Computed values

brannerite-type cadmium metavanadate by PBE0 → calculated band gap 4.31 eV
Co4 Fe1 [#12] by PET-OMat-S (machine-learned potential) → bulk modulus 173 GPa
Ge (germanium) [#206] by GFN1-xTB (tight binding) → density of states within about 0.4 eV of the Fermi level 0.205 states/eV per atom
Mg2 O3 Zn1 [#164], (11-20)-oriented surface, 7.5-Å-thick slab by DFT-HSE06 → calculated band gap 2.70 eV